Computed values

formula & space group & functional & remark & static dielectric constant κ & experimental value \\
\hline
Na3BiO4 & P2/c & DFT-PBE & doubtful & 13.1 & - \\
Na4Ag2SbAs & Amm2 & DFT-PBE & doubtful & 20.9 & - \\
GaBAsN & Cm & DFT-PBEsol & - & 14.1 & - \\
CdMg3SeTeS2 & Pmm2 & DFT-PBEsol & - & 8.0 & - \\
Sn5GeC6 & P31m & DFT-PBEsol & doubtful & 13.2 & - \\
ordered Mg0.5Zn0.5O & P-4m2 & DFT-PBE & - & 7.7 & - \\
Ga3AlIn2N6 & P31m & DFT-PBEsol & doubtful & 11.4 & - \\
KNaSbNbO6 & F-43m & DFT-PBE & - & 37.1 & - \\
Li3Al2GaO6 & C2/m & DFT-PBEsol & - & 12.8 & - \\
Hf2ZrTiO8 & I-4 & DFT-PBEsol & - & 42.1 & - \\
Cu2InGaO4 & P-3m1 & DFT-PBEsol & doubtful & 10.0 & - \\
CaGeN2 & I-42d & DFT-PBEsol & - & 15.4 & - \\
Na4SeSO8 & F222 & DFT-r2SCAN & - & 5.7 & - \\
Al6As5P & P31m & DFT-PBE & - & 11.4 & - \\
alpha-BeBr2 & - & r2SCAN+D3(BJ) & - & 4.0 & - \\
B1 ZnO & - & DFT-PBE & doubtful & 30.2 & ZnO (P63mc): static permittivity = 8.84 \\
MgZn4O5 & R3m & DFT-PBE & doubtful & 9.6 & - \\
Al2InGa3N6 & C2/m & DFT-PBE & doubtful & 101.4 & - \\
BaSrH3NO6 & P-6 & DFT-PBEsol & - & 9.6 & - \\
alpha-quartz-type GaAsO4 & P3121 & DFT-PBEsol & - & 6.5 & - \\
α-NaH2N & Fddd & DFT-PBEsol & - & 5.5 & - \\
ordered Al0.25Ga0.75P & P-43m & DFT-PBE & - & 12.2 & - \\
YScAlN3 & P3m1 & DFT-PBE & - & 44.5 & - \\
KMgAs & P4/nmm & DFT-PBEsol & doubtful & 12.0 & - \\